Computed values

When a zinc interstitial in TiSi in #62 is calculated with r2SCAN meta-GGA, the Bader charge of Zn is -0.69 e, the magnetic moment of Zn is 0 μB, the relaxation volume is 17.2 Å³, the shortest Zn-Ti distance is 2.33 Å and the shortest Zn-Si distance is 2.34 Å.

We ran r2SCAN meta-GGA on a pair made of a copper-site vacancy and a zinc atom occupying a copper lattice site in cuprite (Cu2O) (charge 0, atom: Zn with 4 O at 2.02 Å, part of the defect) and found that its Bader charge of Zn (ground state) is 1.27 e.

When substitutional Zn on the Ru site in amorphous Ru50Ta50 (mean over sites) is calculated with r2SCAN meta-GGA (remark: a learned potential made the glass), the Bader charge of Zn is -0.20 e, the Bader volume of Zn is 12.7 Å³, the magnetic moment of Zn is 0 μB and the distance from Zn to its nearest atom is 2.51 Å.

When a surface Zn atom (bonded to F and 2 O, and to Cl of the adsorbate; 1.0 Å below the adsorbate-free surface's top heavy atom) beside reacted SiCl4 (split into Cl3Si (on O) and Cl (on Zn)) on wurtzite ZnO(10-10) bearing 11.9 F per nm² after fluorination (coverage 0.75 per nm²) is calculated with r²SCAN on r²SCAN+rVV10 geometries (remark: the surface is metastable, as it has a lower form; other products may be lower), the Bader charge of Zn (ground state) is 1.34 e and the Bader charge of Zn (with the core hole, counting its charge) is 1.91 e.